DFT results

## tetragonal CsPd2Si2 (I4/mmm, tetragonal)
r²SCAN+rVV10 results
volume per atom: 24.7 Å3/atom

## monoclinic NaNO2 (P2_1/c, monoclinic)
DFT (r2SCAN) results
formation energy from the elements: -0.93 eV/atom
measured: NaNO2 (Imm2): formation enthalpy = -358.65 kJ/mol (298 K)

## GaAs (dopant: Be, doping density: 10^18.1/cm³, growth: 600 °C at anion share 0.42)
HSE (33% exact exchange) defect energies in mass action results
remark: an upper limit
base-10 logarithm of the compensating charge per cubic centimeter: 12

## TiBrCl (P-3m1)
r²SCAN+rVV10 results
theoretical smallest direct gap: 0.71 eV

## rhombohedral Pb2CdTeO6 (R-3, rhombohedral)
r²SCAN+rVV10 results
formation energy from the elements: -1.33 eV/atom

## B1 LaSe(100) surface
r²SCAN+rVV10 results
work function: 2.42 eV

## tetragonal Rb4SiO4 (P4_2/nmc, tetragonal)
DFT (r2SCAN) results
theoretical energy gap: 3.85 eV

## trigonal Li4B3N3Te2 (P321, trigonal)
HSE06 with spin-orbit coupling results
Rashba parameter at the conduction band minimum (HSE06): 0.03 eV Å
valley splitting at the valence band maximum (HSE06): 0.000 meV
direct–fundamental bandgap difference ΔEg in HSE06 with SOC: 0.10 eV